| compound | symmetry | method | result |
|---|---|---|---|
| MgCuGa intermetallic | P-62m | DFT-r2SCAN | average net Bader charge per Mg atom 1.59 e; average net Bader charge per Cu atom -0.98 e; average net Bader charge per Ga atom -0.61 e |
| Hf3Tc2In intermetallic | P4/mmm | DFT-r2SCAN | modulus of the indium nuclear quadrupole coupling e²Qq/h 45.8 MHz; highest zero-field quadrupole resonance frequency of the In nuclei 7.63 MHz |
| Na2MgPb intermetallic | P63/mmc | DFT-r2SCAN | L* 79; color coordinate a* -5; CIE 1976 b* coordinate 8; C* (CIELAB color) 10 |
| InCr(BF4)F2 | P1 | r2SCAN+U | electron m* at 4° relative to [110] 1.4 m_e; electron m* at 15° relative to [101] 3.7 m_e; electron m* at 11° relative to [1−1−1] 10 m_e |
| BaEuHgTe3 | Cmcm | r2SCAN+rVV10 | magnetization M 0.00 μB/atom |
| LiTiP2O7 (lithium titanium pyrophosphate) | P21 | r2SCAN+U | ratio of bulk modulus to shear modulus 1.54; speed of longitudinal sound waves 6.69 km s⁻¹; v_t 3.94 km s⁻¹; mean sound speed 4.37 km s⁻¹; Θ_D 565 K; κ_min 1.5 W/m-K |
| NbPd2Pt4 | C2/m | DFT-r2SCAN | formation energy -0.40 eV/atom |
| copper cadmium chromium selenide CuCdCr4Se8 | F-43m | DFT-r2SCAN | Se 4p orbital occupancy per atom 4.7; E_F-referenced center of mass of the occupied Se 4p partial DOS -2.87 eV |
| ZrFeGa5 intermetallic | P4/mmm | DFT-r2SCAN | shear modulus μ 60.7 GPa; modulus of elasticity 153 GPa; Poisson coefficient 0.26; D_calc 7.28 g/cm³; hydrostatic bulk modulus 106 GPa; universal elastic anisotropy index 0.12 |
| gadolinium iron aluminum sulfide Gd3FeAlS7 | P63 | DFT-r2SCAN | hole effective mass m_h* in the (001) plane 14 m_e; hole effective mass along c 1.7 m_e |
| rubidium protactinium oxide Rb6PaO6 | R-3 | DFT-r2SCAN | total spin magnetization with SOC 0.97 μB per formula unit |
| Sc2PTe | R-3m | DFT-r2SCAN | average net Bader charge per Sc atom 1.63 e; average net Bader charge per P atom -1.97 e; average net Bader charge per Te atom -1.29 e |
| ScTaFeRu intermetallic | P4mm | DFT-r2SCAN | Ru 4d orbital occupancy per atom 7.4; E_F-referenced center of mass of the occupied Ru 4d partial DOS -2.74 eV |
| Sr2Pd2Ga intermetallic | Fdd2 | DFT-r2SCAN | C_abs/V of a small sphere in water (400–700 nm) 30 μm²/μm³; C_abs/V of a small sphere in water (700–1350 nm) 5.6 μm²/μm³ |
| barium hafnium tantalum sulfide Ba2HfTaS6 | R-3m | DFT-r2SCAN | Ba 5p orbital occupancy per atom 6.0; E_F-referenced center of mass of the occupied Ba 5p partial DOS -13.92 eV; Hf 5d orbital occupancy per atom 2.9; Ta 5d orbital occupancy per atom 3.7; S 3p orbital occupancy per atom 4.9; E_F-referenced center of mass of the occupied S 3p partial DOS -3.51 eV |
| Ca3SiH2 | Cmcm | DFT-r2SCAN | energy above the convex hull 25 meV per atom; cohesive energy 3.18 eV/atom; D_calc 2.05 g/cm³ |